Calculated properties

Compound, Space group, System, Theory, Result
SrGa2As2, P2/m, (210) surface, r2SCAN, ionization potential (IP) 3.7 eV
InGeTe2, "R-3m, No. 166", -, r²SCAN+rVV10, surface energy of the most stable facet and termination 0.29 J m⁻²; WF of the most easily formed facet in its most stable termination 4.78 eV
Cd24Zn7RuO32, "Cm, No. 8", -, r2SCAN, formation energy per atom -1.2 eV per atom
GdIn, "P4/mmm, No. 123", (210)-oriented surface, r2SCAN, surface energy per unit area 1.1 J m⁻²